1. Zr₂ZnAl, slab cut parallel to the (100) plane, ~11 Å thick ({110} of the parent tetragonal lattice), outermost Al replaced by Ga: vdW-DF2 calculated electronic band gap 0.00 eV
2. hexagonal SrCuAs(112̄0) surface in P6̄m2, 6.2 Å thick film: r²SCAN ionization potential 3.48 eV
3. fcc cobalt(111) surface, 6.0 Å thick film: MVS vacuum work function 5.02 eV; vs expt.: Co (fcc, Fm-3m): work function = 5 eV
4. rhombohedral InAu₂SbBi₂ in R3m: GGA-PBEsol cell volume per atom 26.4 A^3/atom
5. hexagonal LaPtAs in P6₃/mmc, neutral lanthanum monovacancy (V_La), 24-atom cell, chemical potentials of the pure elements: r²SCAN+SOC (remark: doubtful: it includes the strain energy of another functional's geometry) E_f 5.01 eV
6. orthorhombic copper germanium sulfide(010) surface in Imm2, 16.5 Å thick film: HSE ionization potential 5.30 eV
7. orthorhombic Ca₂AlSi in Amm2: PET-OMat-S (machine-learned potential) lowest Γ-point phonon frequency excluding acoustic modes (imaginary reported as negative) 148.2 cm^-1
8. 1T-palladium ditelluride, silver incorporated on the palladium sublattice (Ag_Pd), 1 of 9 replaced: optB86b-vdW electronic DOS in a window of about ±0.4 eV centered on the Fermi energy 0.507 states/eV per atom